{"compound": "In2GaAs3", "space_group": "Imm2", "method": "PET-MAD-S 1.6+D3(BJ) (machine-learned potential)", "formation energy from the elements [eV atom⁻¹]": -0.38}
{"compound": "Cd2Hg2TeSe3", "space_group": "P3m1", "method": "PBE", "remark": "doubtful: it includes the strain energy of another functional's geometry", "formation energy from the elements [eV atom⁻¹]": -0.36}